DFT results

According to DFT (PBEsol), Mo$_7$Ag (P4/mmm) has a ΔH$_f$ of 0.24 eV per atom.
At the PET-OMAD-S+D3(BJ) (machine-learned potential) level, As$_2$S$_3$ (arsenic trisulfide) (Pnma) shows a ΔH$_f$ of -0.25 eV per atom. In experiments on As2S3 (α, orpiment, P21/c), the formation enthalpy is -85.8 kJ/mol (298.15 K).
According to DFT (PBEsol), NiIn$_4$ (Pm$\bar{3}$m) has a ΔH$_f$ of 0.00 eV per atom.
At the rev-vdW-DF2 level, Ga$_4$AlP$_2$BiSb$_2$ (Cm) (remark: doubtful: it includes the strain energy of another functional's geometry) shows a ΔH$_f$ of -0.18 eV per atom.